Formula, System, Functional, Remark, "Zn 2p3/2 binding energy (referenced to the vacuum level of the adsorbate-free surface, calibrated to one measured line) [eV]"
fluorinated ZnO(10-10) (wurtzite) with F at 11.9 per nm², "surface Zn atom (bonded to 2 F and O, and to F of the adsorbate; 1.1 Å below the adsorbate-free surface's top heavy atom) beside reacted F2 (split into 2 × F (on Zn)), areal coverage of 0.75 per square nanometer", PBEsol ΔSCF on r2SCAN+rVV10 geometries, "its lab check passed, but had no case like this; the surface is metastable, as it has a lower form; its calibration, in a metal, may not carry over; other products may be lower", 1028.66